Calculated properties

HISS predicts that an Au_{Ga} center in gallium arsenide (GaAs) (overall spin moment 2 μB when the defect charge is 0, 1 μB when it is -1) (remark: the spin is unsure) has a total mass-weighted distortion ΔQ (0/-1) of 2.68 amu^½ Å and a maximum atomic displacement between charge states 0 and -1 of 0.11 angstrom. DFT-HSE06 predicts that B≡Ge3 in place of •Ge≡Ge3 near the (001) Ge/HfO₂ interface (at a depth of 0.6 Å in Ge, measured from interface 2 between its lower (001) face and HfO₂) (remark: one site in one model; shallow levels aren't counted) has a q(EF = E_VBM), Ge of 0.00 e and a thermodynamically stable charge state for EF at the Ge CBM of -1 e. PBEsol on r2SCAN geometries gives the recoil ejection of SiF3 from the surface of α-cristobalite SiO2(101) with 4.9 F per nm², then modified (O replaced by 2 F: 3.7 per nm²) (kick along the outward normal to the group SiF3 as a whole, which has 1 Si-O bond to the surface and whose Si lies 1.02 Å below the highest atom, 1.63 nm² cell at 0 K) (remark: not checked against measurements) an energy to remove a neutral SiF₃ fragment to infinity without any relaxation of 6.42 eV. r2SCAN molecular dynamics gives one impact of a neutral 25 eV Ar atom on Si(100)-(2×1), with one H on each dimer atom, after adding 5.1 HCl per nm² (θ = 0°, impact point 0.1 Å from the uppermost Si atom, impact parameter 1.65 Å to an Cl at +1.1 Å and 0.10 Å to an Si at 0 Å relative to the top, Ts = 0 K, depth positive below the highest host atom, negative above) (remark: one trajectory, not a mean) a kinetic energy of the projectile at t = 45.7 fs of 1.03 eV, a kinetic energy of the projectile at t = 69.9 fs of 1.74 eV and a kinetic energy of the projectile at t = 92.1 fs of 1.84 eV. DFT-r2SCAN gives an O atom (bonded to 1 In and 2 Zn; to 1 In and 3 Zn without the defect; 3.42 Å from the defect) at an O vacancy with one H 2.4 Å away (charge -1; as H on metal; the missing O was bonded to 2 In, 1 Ga and 1 Zn; the metals nearest to the vacant site are In at 1.7 Å, Ga at 1.9 Å, Zn at 2.3 Å, In at 2.6 Å and Zn at 3.4 Å) in amorphous In-Ga-Zn oxide (In:Ga:Zn = 1:3:6) (remark: not checked against measurements; a learned potential made the glass; it may ionize in a larger cell; metals trap two of the electrons, and in HSE06 such forms are almost never as stable as charge +1; without the cell's charged background, about 0.2 eV higher per unit of positive charge; with the core hole its sign may differ) an initial-state O 1s core-level shift (CLS) from the mean O binding energy in the defect-free film of -1.12 eV and a change in the atom's initial-state O 1s binding energy on introducing the defect of -0.74 eV. TASK gives O_i near the a-HfO₂/a-InGaZnO₄ interface (depth 1.6 Å in a-InGaZnO₄ from interface 1, coordination: 1 In + 1 O + 1 Zn (q = 0), 1 Hf + 1 In + 1 Zn (q = -2)) (remark: one site in one model; a metastable level in HSE06; the glass itself may hold the carrier; the same calculation in HSE06 missed its lab check) a Fermi level above the amorphous InGaZnO₄ VBM at which charge states 0 and -1 have equal formation energy of 1.57 eV. HSE06 (partly with r2SCAN force constants) + T-matrix and Boltzmann transport gives a Ni_{Si} center in 4H-silicon carbide [P6₃mc, no. 186] (4H polytype, hexagonal silicon site, q = -2, 2 unpaired spins, without phonon-carrier scattering, defect density 1e20 cm⁻³) (remark: the same calculation in r2SCAN missed its lab check on dopants that give free carriers; the defect's scattering is probably a little low; leaves out scattering by the defect's spin or reorientation; from a small supercell, whose images affect the defect strongly) a κ_lat perpendicular to c at 300 K of 189 W/mK and a lattice thermal conductivity along the c axis at 300 K of 163 W/mK. ωB97X-D3(BJ) gives the vapor-phase conversion of PtH₂F₄ and AlH₃ into PtH₃F₃ and AlH₂F by exchange of ligands (remark: a species has a lower, rearranged form) a ΔS_rxn at 298 K and 1 bar of 26.1 J/(mol K) and a zero-point energy correction to the reaction enthalpy of 1.9 kJ mol⁻¹. BEEF-vdW on rescaled rev-vdW-DF2 geometries predicts that In in place of one Si atom 1.6 Å below the Ni/Si-terminated NiSi(010) surface (axes b < a < c) (remark: the same calculation in rev-vdW-DF2 missed its lab check on pure metals; metastable, as a structure with a displaced host atom lies lower) has a substitutional incorporation energy (In source: gaseous InH₃ minus 3/2 H₂, Si sink: crystalline Si) of -0.56 eV and a solute segregation energy (zero at the corresponding site 5.0 Å deep, negative where this site is more stable) of -0.02 eV. HISS + transition-state theory with a kT/h prefactor predicts that oxygen vacancy (V_O) in the vicinity of the Si₄O₅N₂/Si(001) interface (0.3 Å into the amorphous Si4O5N2 from interface 1, total charge 0, reaction: Si-Si + H2S → Si-SH + H-Si) (remark: one path at one site in one model; not checked against measurements) has a common logarithm of the forward rate coefficient in s⁻¹, with zero-point correction, at 125 °C of -16.4, a common logarithm of the forward rate coefficient in s⁻¹, with zero-point correction, at 400 °C of -4.2, a log10 of the ZPE-corrected reverse rate constant in s⁻¹ at 125 °C of -20.1 and a log10 of the ZPE-corrected reverse rate constant in s⁻¹ at 400 °C of -6.4. rev-vdW-DF2 gives SiHCl₃ on Si-terminated NbSi₂(101̄2) with 11.7 F atoms per nm² preadsorbed (simulation cell of 1.53 nm² in the surface plane) (remark: the surface itself rearranges; the layer rearranges into a lower form than its reference; may include a further rebuilding of the surface) a maximum Cl–Si bond distance in the adsorbate of 2.06 angstrom and a silicon–hydrogen bond length in the adsorbate of 1.48 angstrom. HSE06 on r2SCAN geometries predicts that a Ga atom (bonded to 4 O; 3.89 Å from the defect) at an O vacancy with one H 2.6 Å away (charge -1; as H on metal; the missing O was bonded to 4 Ga; the metals nearest to the vacant site are Ga at 1.5 Å, Ga at 1.8 Å, Ga at 2.3 Å, Ga at 2.3 Å and Ga at 3.3 Å) in amorphous form of Ga₂O₃ (remark: such values missed their lab check; a learned potential made the glass; metals trap two of the electrons) has a ⁷¹Ga NMR quadrupolar coupling parameter C_Q of 14.1 MHz. DFT-HSE06 predicts that F_O in amorphous In-Ga oxide (In:Ga = 2:1) (remark: a learned potential made the glass; not checked against measurements; the sites that gave a value needn't be typical; some of the neutral vacancies are shallow in r2SCAN, and may ionise in a larger cell) has a standard deviation over sites of the Fermi level, counted upwards from the conduction band minimum, at which the ion takes two electrons and parts into a neutral O vacancy and a distant ion (charge +1) of 0.14 eV. transition-state theory with Eckart tunneling on PW6B95-D3(BJ)//ωB97X-D3(BJ) predicts that the gas-phase reaction of RhCl₃ with HF giving the oxidative-addition product RhHCl₃F (remark: the same calculation in ωB97M-V missed its lab check on rates; a ground state's spin is unsure; part of the path wasn't followed, so the barrier may be higher; needs a change of spin, so may be far slower; may be far slower at low pressure; a path in another spin may be far faster) has a decadic logarithm of the infinite-pressure rate coefficient in cm³ s⁻¹ molecule⁻¹ for the triplet route at 100 °C of -35.2, a decadic logarithm of the infinite-pressure rate coefficient in cm³ s⁻¹ molecule⁻¹ for the triplet route at 200 °C of -30.3, a decadic logarithm of the infinite-pressure rate coefficient in cm³ s⁻¹ molecule⁻¹ for the triplet route at 300 °C of -27.1 and a decadic logarithm of the infinite-pressure rate coefficient in cm³ s⁻¹ molecule⁻¹ for the triplet route at 400 °C of -24.8. DFT-r2SCAN predicts that an H atom (neighbours Ga at 1.70 Å (which has 4 O), In at 2.16 Å (5 O); nearest O at 2.48 and 2.48 Å) at interstitial H (charge -1; as H on metal; nearest metals Ga at 1.7 Å, In at 2.2 Å, Ga at 2.8 Å, Zn at 2.9 Å and In at 3.0 Å) in amorphous 2:3:1 indium-gallium-zinc oxide (remark: such values missed their lab check, which had only other elements; a learned potential made the glass; usually not the lowest form at this charge; includes a lasting rearrangement of the glass) has a ²H quadrupolar coupling constant (C_Q) of 0.063 MHz and an asymmetry ηQ of the quadrupole coupling tensor of 0.07. DFT-HSE06 predicts that amorphous gallium zinc oxide (Ga:Zn = 5:1 in atomic ratio) with interstitial oxygen (at a site where it rests at charge 0 as a peroxide ion, with O bonded to Ga at 1.90 Å, Ga at 2.23 Å, Zn at 2.36 Å, and O bonded to Ga at 1.96 Å, Ga at 2.08 Å, Fermi level at the conduction band minimum, against ½O2) (remark: a learned potential made the glass; not checked against measurements, and a related check on crystals missed; one site in one model; a lower form exists) has a defect formation energy, q = -2 of -2.39 eV. RPBE gives diffusion of the Si vacancy along the coincidence interface of Si-terminated CoSi2(111) with Ta-terminated WC-type TaN(0001) (domain-matched at 7:12 surface unit cells, 10.9° twist, TaN carrying strains of -2.2% and -2.2%) (remark: the same calculation in r2SCAN missed its lab check; an idealized interface; may depend on the cell's width) a defect segregation energy, E_seg, from the CoSi₂ bulk to the boundary (negative for attraction) of -1.27 eV. PBEsol on HSE06 geometries gives the (Ge_{C}–Cᵢ) defect complex in carbon (C) [Fd3̄m, no. 227] (charge +1, spin 1/2, about C1 symmetry, nucleus: C with 3 C at 1.30 to 1.39 Å, part of the defect, 1.3 Å from the atom with the most spin) an isotropic ¹³C hyperfine coupling constant of 10.3 MHz, an anisotropic ¹³C HFC A_aniso (A∥ = A_iso + 2A_aniso) of 30.1 MHz and an atomic spin population (Voronoi partitioning) of 0.250 electrons. PBEsol on r2SCAN geometries gives a Sc_{Ta} center in tantalum disilicide (TaSi₂) [P6₂22, no. 180] (Δμi ≤ 0 and vacancy E_f ≥ 0 as the only bounds on the rich limits, no limits from other compounds) (remark: not checked against measurements) a dissolution energy of Sc from bulk Sc (Ta-rich) of 0.09 eV and a dissolution energy of Sc from bulk Sc (Si-rich) of -1.66 eV. r2SCAN on HSE06 geometries gives a Pt_{Al} center in aluminum nitride (AlN) (defect charge -1, total spin 1, approximate point group Cs) a spin population summed over all Al atoms of 0.10 electrons, a spin population summed over all N atoms of 0.80 electrons and a spin population summed over all Pt atoms of 1.09 electrons. LAK on r2SCAN geometries predicts that a Ga atom (with a share of the trapped electrons; neighbours O at 1.85, 1.87 and 1.96 Å; nearest metal Ga at 2.42 Å; 1.59 Å from the defect) at an O vacancy holding one H (charge -1; as H on metal; the missing O was bonded to 3 Ga; nearest metals Ga at 1.6 Å, Ga at 1.7 Å, Ga at 2.1 Å, Ga at 3.4 Å and Ga at 3.5 Å) in amorphous In-Ga-Zn oxide (In:Ga:Zn = 1:4:1) (remark: such values missed their lab check; a learned potential made the glass; metals trap two of the electrons, and in HSE06 such forms are almost never as stable as charge +1; the sign means little, as η is near 1) has a ⁷¹Ga NMR quadrupolar coupling parameter C_Q of 13.8 MHz and an asymmetry ηQ of the quadrupole coupling tensor of 0.92. optB88-vdW//rev-vdW-DF2 gives the reaction CF3C(O)O* → CF2C(O)O* + F* on Ir(100) (remark: the same calculation in rev-vdW-DF2 missed its lab check) an activation energy from the adsorbed reactant of 1.24 eV. PBEsol on rescaled r2SCAN geometries gives the V_Al–S complex in titanium trialuminide (TiAl₃) [I4/mmm, no. 139] (lowest-energy Al site, S coordinated by 4 Ti and 8 Al, vacancy formation energy included, S referenced to S₂ gas and Al to the pure element) (remark: not checked against measurements) an energy of solution ΔE_sol (ZPE not included) of -1.16 eV and an energy of solution corrected for zero-point vibrations using r2SCAN frequencies of -1.14 eV. ωB97M-V/SMD//B3LYP-D4 with no outer waters predicts that the aqueous [TeOF(OH)₄]⁻/[TeOF(OH)₂]⁻ redox couple (reduction consumes 2 H⁺ and 2 e⁻ and releases 2 H₂O) (remark: this method missed its lab check; the method's mean absolute error on like measurements is 0.49 V) has a standard reduction potential vs. SHE of 1.05 V. DFT-PBEsol gives vacancy-compensated Al-doped Pca2₁ Hf₀.₅Zr₀.₅O₂, Al on 6.25% of cation sites and vacancies on 1.56% of O sites ((001) film, equibiaxial strain +1%, one SQS realization (Hf₁₅Zr₁₅Al₂O₆₃), lowest unconstrained path found for polarization switching in 32 f.u.) (remark: not checked against measurements; the path passes a structure below both polar states) a polarization reversal barrier of 13.7 meV per formula unit. RPBE gives Ag₃Sn [Pmmn, no. 59] (D0a, b < c < a, uniaxial tension along [001], other stresses relaxed) a true stress at 1% elongation of 0.51 GPa, a true stress at 2.5% elongation of 1.19 GPa, a true stress at 5% elongation of 2.06 GPa, a true stress at 7.5% elongation of 2.45 GPa, a true stress at 10% elongation of 2.99 GPa and a true stress at 12.5% elongation of 3.46 GPa. binary-encounter-Bethe (BEB) theory on G0W0 levels//ωB97X-D3(BJ) predicts that gaseous SbOBr3 (name: tribromooxoantimony) (remark: this method missed its lab check) has a peak total electron-impact ionisation cross-section of 17.5 Å². rev-vdW-DF2 on r2SCAN+rVV10 geometries predicts that the reaction Si-O + NH3 → Si-NH2 + H-O of one molecule with one Si-O bond in amorphous ZrSiO4 (at one 1.64 Å bond picked for a low transition state, with the attacked Si bonded to 4 O, and the leaving O to 1 Si and 2 Zr at angles of 100° and 137° to the bond) (remark: barely checked against measurements; a learned potential made the glass; other bonds change too; probably about 0.2 eV too low, to judge by coupled cluster on molecules; the search is unsure in glasses with a metal; includes the molecule's move from another atom, where it may react more easily) has an energy barrier relative to the most stable pre-reaction complex at the bond of 1.05 eV. HISS gives a vacant oxygen site near the boundary between amorphous SiO₂ and the (2̄01) face of β-phase Ga₂O₃ (5.1 Å into the amorphous SiO2 from interface 1, total charge 0, reaction: Si-Si + H2 → Si-H + H-Si) (remark: one path at one site in one model; not checked against measurements) an activation energy for the reverse reaction, Ea,r of 2.88 eV. DFT-r2SCAN predicts that gallium diffusion along the (101̄2)[12̄10] symmetric tilt grain boundary in hexagonal close-packed ruthenium (remark: this method missed its lab check) has a [12̄10] diffusion activation energy, migration plus any defect formation of 3.51 eV and a [101̄1̄] diffusion activation energy, migration plus any defect formation of 3.93 eV. BEEF-vdW on rev-vdW-DF2 geometries gives an ordered monolayer of the thiol C18H38S (R-SH → RS* + ½ H2, R = octadecyl) on uncovered β-Mo₂N (001) surface (grafting density 3.69 molecules/nm², 2 per simulation cell) (remark: this kind of calculation missed its lab check; r2SCAN+rVV10's magnetism here may be an artefact; such changes were mostly too negative) a ΔWF upon coating of -0.81 eV. DFT-r2SCAN gives an Oᵢ center in zirconium diboride (ZrB₂) [P6/mmm, no. 191] (lowest-energy site, O coordinated by 2 B) a Bader charge on O of -1.74 e and a Bader atomic volume of oxygen of 8.7 Å³.